First-principles data

Task: estimate the r²SCAN result for CrPd2Au6 (space group C2/m) (remark: not the ground state).
Answer: lattice constant a 12.15 Å, unit-cell parameter b 4.030 Å, lattice constant c 6.448 Å, theoretical density 16.02 g/cm^3, mean distance to the closest neighbouring atom 2.820 Å and β (conventional cell) 108.2 deg

Q: What does r²SCAN give for tantalum replacing germanium (Ta_Ge) in Ge2 N2 O1 (space group Cm) (substitution level 1/12)?
A: The lattice constant a is 5.814 Å, the unit-cell parameter b is 9.473 Å, the lattice constant c is 5.158 Å, the average bond length at the dopant site (4 nearest neighbors) is 1.957 Å and the relative change in volume per atom is 2.894 %.

Task: estimate the r2SCAN+D3(BJ) result for S4 Se4 Ta1 W3 (space group Imm2).
Answer: lattice constant a 3.273 Å, unit-cell parameter b 25.41 Å and lattice constant c 5.663 Å

Q: What does r²SCAN give for Co7 Fe3 Pd2 (space group Pmmm)?
A: The lattice constant a is 2.571 Å, the unit-cell parameter b is 7.136 Å and the lattice constant c is 7.745 Å.